Simulation summary

## B2 cobalt aluminide, substitutional Ni on the Co site, substitution level 1/16
DFT (r2SCAN) results
average DOS within approximately ±0.4 eV of the Fermi level: 0.496 states/eV per atom

## Cr$_2$FeSe$_4$ [C2/m, no. 12]
DFT-PBEsol results
mean atomic volume: 16.8 Å³/atom

## BaPt4Al4 [I4/m]
BEEF-vdW results
remark: doubtful: it includes the strain energy of another functional's geometry
ΔE$_f$: -0.92 eV atom⁻¹

## CdHgS2 [Pmc21], (010) surface, 21.5 Å film
DFT-PBEsol results
ionization potential (IP): 5.80 eV

## AlTi$_4$(100) surface [Imma, no. 74], 4.4 Å thick film
EAM (force field) results
E$_{surf}$: 1.18 J/m^2

## Ag$_4$CaBa$_3$Se$_2$Te$_2$F$_4$ [I4mm, no. 107]
hybrid DFT (HSE06) results
mixing energy relative to Ba$_2$Ag$_2$SeTeF$_2$ and Ca$_2$Ag$_2$SeTeF$_2$ in the P4mm structure: 13.54 meV per atom

## L12 FePd3 [Pm-3m], Na substituting for Pd, 1 in 24
optPBE-vdW results
average DOS within approximately ±0.4 eV of the Fermi level: 1.023 states/eV per atom
spin polarization near the Fermi level: -57.85 %
total magnetization of the cell: 32.09 Bohr magnetons
largest atomic spin magnetic moment: 3.167 Bohr magnetons

## CuAuRb$_2$Te$_2$, (100) surface slab, thickness: approx. 8 Å, indexing: ordered cell, substitution: K for outermost Rb
hybrid DFT (HSE06) results
electron affinity: 2.21 eV

## Sc$_5$GeS$_4$, (110) surface slab, ~12 Å thick ({210} of the parent cubic lattice), outermost Sc replaced by In
mBEEF results
work function Φ: 4.47 eV

## arsenic(III) oxide [C2, no. 5], atomically thin sheet, number of layers: 1
r2SCAN+rVV10 results
electron affinity: 1.75 eV

## ordered W$_{0.25}$Mo$_{0.75}$ [P2/m, no. 10]
hybrid DFT (HSE06) results
average DOS within approximately ±0.4 eV of the Fermi level: 0.443 states/eV per atom

## AlNiPdRh(110) surface [F$\bar{4}$3m, no. 216], 4.2 Å thick film
TM results
remark: doubtful: it includes the strain energy of another functional's geometry
E$_{surf}$: 2.22 J/m^2

## Ga$_2$ZnPdSr [I$\bar{4}$m2, no. 119], neutral Sr vacancy, 25 atoms per supercell
hybrid DFT (HSE06) results
average DOS within approximately ±0.4 eV of the Fermi level: 0.372 states/eV per atom

## Ta2WMo8 [C2/m]
EAM (force field) results
bulk modulus: 262 GPa

## aluminum nitride [F$\bar{4}$3m, no. 216], substitutional Ni on the Al site, substitution level 1/27
r2SCAN+rVV10 results
total magnetization of the cell: 3 Bohr magnetons
largest atomic spin magnetic moment: 1.740 Bohr magnetons

## α′-InAg$_3$(111) surface [Pm$\bar{3}$m, no. 221], 4.8 Å thick film
DFT (r2SCAN) results
E$_{surf}$: 0.65 J/m^2

## CuSbTe [P213], P substituting for Te, 1 in 8
DFT (r2SCAN) results
substitution energy E$_{sub}$: 0.49 eV

## ordered PtSe$_{1.5}$Te$_{0.5}$ [C2/m, no. 12], substitutional Sb on the Pt site (next to 5 Se and 1 Te), substitution level 1/12
DFT (r2SCAN) results
average DOS within approximately ±0.4 eV of the Fermi level: 0.267 states/eV per atom

## CaAg2Ga [R-3m], (11-20) surface, 11.3 Å film
DFT-PBEsol results
calculated electronic band gap: 0.00 eV

## GaPd$_6$Ca$_2$(001) surface [C2/m, no. 12], 17.6 Å thick film
DFT (r2SCAN) results
average DOS within approximately ±0.2 eV of the Fermi level: 0.353 states/eV per atom

## Co$_2$RuTa(100) surface [I4/mmm, no. 139], 7.4 Å thick film
DFT-PBEsol results
nearest-neighbor distance averaged over all atoms: 2.489 Å
separation of the film's two opposite outermost atomic planes: 5.522 Å
minimum interatomic distance: 2.467 Å

## GaAl4BP6 [Cm]
hybrid DFT (HSE06) results
average distance d$_{avg}$ from Al to the 4 nearest atoms: 2.348 Å

## MoLu$_2$O$_6$ [I$\bar{4}$2m, no. 121], substitutional Sc on the Lu site, substitution level 1/8
hybrid DFT (HSE06) results
calculated largest gap near E$_F$: 5.003 eV
calculated gap between the highest occupied and lowest unoccupied levels: 5.003 eV

## Al$_5$Cu$_2$AgCo$_2$ [Cm, no. 8]
DFT (r2SCAN) results
minimum interatomic distance: 2.344 Å

## MgCdTe2 [Pmm2]
DFT (r2SCAN) results
unit-cell parameter a: 4.610 Å
unit-cell parameter b: 4.610 Å
unit-cell parameter c: 19.46 Å

## TiCuAl6 [Cmmm]
r2SCAN+rVV10 results
average DOS within approximately ±0.4 eV of the Fermi level: 0.323 states/eV per atom

## NiC$_4$N$_2$H$_8$O$_4$ [C2/m, no. 12], substitutional F on the O site, substitution level 1/8
DFT (r2SCAN) results
remark: doubtful: it includes the strain energy of another functional's geometry
substitution energy E$_{sub}$: 1.19 eV

## SnNb$_5$(100) surface [Cmmm, no. 65], 4.6 Å thick film
AM05 results
calculated electronic band gap: 0.00 eV

## PdTa$_5$ [P4/mmm, no. 123]
DFT-PBEsol results
mean atomic volume: 17.2 Å³/atom

## MgLa2 [Cmcm]
SCAN+rVV10 results
remark: doubtful: it includes the strain energy of another functional's geometry
ΔE$_f$: -0.08 eV atom⁻¹

## Ni$_2$CoTi$_2$Si$_4$ [P$\bar{3}$m1, no. 164], neutral Co antisite on the Ti site, 36 atoms per supercell
DFT-PBEsol results
average DOS within approximately ±0.4 eV of the Fermi level: 0.400 states/eV per atom
spin polarization near the Fermi level: 3.43 %
total magnetization of the cell: 1.013 Bohr magnetons
largest atomic spin magnetic moment: 1.118 Bohr magnetons

## GaPd$_2$LaGe [P4/nmm, no. 129], neutral C interstitial, 30 atoms per supercell
HISS results
average DOS within approximately ±0.4 eV of the Fermi level: 0.458 states/eV per atom